compound & case & functional & remark & formation plus migration energy for long-range diffusion, from the lowest-energy site, charge state +1 [eV] \\
\hline
H_i in a-In-Ga-O (In:Ga = 1:1) & sample #7 (180 atoms), Fermi level at the CBM, relative to ½H$_2$ & r2SCAN & a learned potential made the glass; the activation energy is too high, to judge by measurements & 0.06 \\
hydrogen interstitial (H_i) in amorphous SnO$_2$ & sample #6 (156 atoms), Fermi level at the CBM, relative to ½H$_2$ & HSE06 & a learned potential made the glass; the activation energy is too high, to judge by measurements on In-Ga-Zn oxides & -0.55 \\
hydrogen interstitial (H_i) in amorphous In$_2$O$_3$ & sample #7 (180 atoms), Fermi level at the CBM, relative to ½H$_2$ & r2SCAN & a learned potential made the glass; the activation energy is too high, to judge by measurements & -0.44 \\
interstitial H in a non-crystalline In-Ga-Zn mixed oxide (In:Ga:Zn = 2:1:3 by moles of metal) & sample #3 (162 atoms), Fermi level at the CBM, relative to ½H$_2$ & HSE06 & a learned potential made the glass; the activation energy is too high, to judge by measurements & 0.19 \\
H_int in a-InGaSnZnO, In:Ga:Sn:Zn = 2:1:1:2 & sample #1 (145 atoms), Fermi level at the CBM, relative to ½H$_2$ & HSE06 (relaxed in HSE06) & a learned potential made the glass; the activation energy is too high, to judge by measurements on In-Ga-Zn oxides & 0.38 \\
H_i in amorphous InGaZnO$_4$ with a low mass density of 5.24 g/cm³ & sample #8 (168 atoms), Fermi level at the CBM, relative to ½H$_2$ & HISS & a learned potential made the glass; the activation energy is too high, to judge by measurements & 0.88 \\